DFT results

Within DFT (PBEsol), BrIRb (space group #8) (remark: doubtful) is found to have a hole effective mass mh* harmonically averaged over directions of 0.293 m_0. C26H12Se8 (space group #2) was studied in optB88-vdW, where its hole effective mass mh* harmonically averaged over directions equals 1.950 m_0. Within rSCAN, Cs2Cu2HfTe4 (space group #21) is found to have a hole effective mass mh* harmonically averaged over directions of 0.986 m_0. AsC2Cl4N3 (space group #63) (in the unit cell of C2Cl4N3P) was studied in r2SCAN+D3(BJ), where its hole effective mass mh* harmonically averaged over directions equals 1.748 m_0. C2N2Se3 (space group #62) (at 1 gigapascals) was studied in DFT (LDA), where its hole effective mass mh* harmonically averaged over directions equals 0.841 m_0. C13H11Br2N2Sb (space group #8) (+0.8% (001) biaxial strain) was studied in DFT (r2SCAN) (remark: doubtful), where its hole effective mass mh* harmonically averaged over directions equals 5.703 m_0. Within DFT (r2SCAN), Bi3O16SbV4 (space group #3) (-1.6% (100) biaxial strain) (remark: doubtful) is found to have a hole effective mass mh* harmonically averaged over directions of 1.538 m_0. Al4CI6O (space group #160) was studied in rVV10, where its hole effective mass mh* harmonically averaged over directions equals 0.843 m_0. Within DFT (r2SCAN), Ba2Bi2O5 (space group #46) is found to have a hole effective mass mh* harmonically averaged over directions of 0.325 m_0 and a median optical transition energy E_med of 6.210 eV. Within SCAN+rVV10, Ge4N8SiZr (space group #82) (remark: doubtful) is found to have a hole effective mass mh* harmonically averaged over directions of 2.760 m_0. Al3GaP4S12Se4 (space group P1) (+1% biaxial strain in the (001) plane) was studied in DFT (r2SCAN), where its hole effective mass mh* harmonically averaged over directions equals 0.973 m_0, its total energy per atom referenced to zero strain equals 0.701 meV/atom and its mean in-plane normal stress in the tension-positive convention equals 0.529 GPa. Within SG4, C3In3Lu (space group #194) (remark: doubtful: the gap is so narrow that the bands may be inverted) is found to have a hole effective mass mh* harmonically averaged over directions of 0.122 m_0. Within DFT (r2SCAN), moganite (O2Si) (+1.6% (010) biaxial strain, out-of-plane dimension fixed) (remark: doubtful) is found to have a hole effective mass mh* harmonically averaged over directions of 3.514 m_0. Within rev-vdW-DF2, In3Ga3S2Te4 (space group Cm) is found to have a hole effective mass mh* harmonically averaged over directions of 0.599 m_0. Within DFT (PBEsol), PbSbSe2I (space group C2/m) is found to have a hole effective mass mh* harmonically averaged over directions of 0.520 m_0. Within DFT (PBEsol), ordered Hf0.6Ti0.4O2 (space group #166) is found to have a hole effective mass mh* harmonically averaged over directions of 0.700 m_0. Within DFT (PBEsol), As3BiSe6 (space group #11) (-0.75% (001) biaxial strain) is found to have a hole effective mass mh* harmonically averaged over directions of 0.491 m_0, a total energy per atom referenced to zero strain of 0.739 meV/atom and a mean in-plane normal stress in the tension-positive convention of -0.583 GPa. Within DFT (PBEsol), La2O6SnSr (space group #148) is found to have a hole effective mass mh* harmonically averaged over directions of 1.195 m_0, an isotropic shear modulus μ (Hill approximation) of 47.81 GPa, a modulus of elasticity (Hill average) of 122.8 GPa, a c11 of 204.5 GPa and a c12 of 91.78 GPa. MnO6SSr (space group #149) was studied in hybrid DFT (HSE06), where its hole effective mass mh* harmonically averaged over directions equals 2.248 m_0, its isotropic shear modulus μ (Hill approximation) equals 67.72 GPa, its modulus of elasticity (Hill average) equals 173.7 GPa, its c11 equals 303.0 GPa, its c12 equals 117.2 GPa and its c13 equals 61.93 GPa. Ag2CdSe4Si (space group #121) was studied in DFT (r2SCAN), where its hole effective mass mh* harmonically averaged over directions equals 0.746 m_0, its isotropic shear modulus μ (Hill approximation) equals 14.48 GPa, its modulus of elasticity (Hill average) equals 39.93 GPa, its c11 equals 67.89 GPa and its c12 equals 49.30 GPa. Within DFT (LDA), hexachlorobenzene (C6Cl6) (remark: doubtful) is found to have a hole effective mass mh* harmonically averaged over directions of 1.589 m_0. Al5InSb6 (space group #6) (+1% (001) biaxial strain, out-of-plane dimension fixed) was studied in DFT (LDA), where its hole effective mass mh* harmonically averaged over directions equals 0.144 m_0. Within r2SCAN+D3(BJ), Ga5InSe3Te3 (space group #8) is found to have a hole effective mass mh* harmonically averaged over directions of 0.420 m_0. Within DFT (PBEsol), Br2Cl4Rb2Te (space group #139) is found to have a hole effective mass mh* harmonically averaged over directions of 1.260 m_0.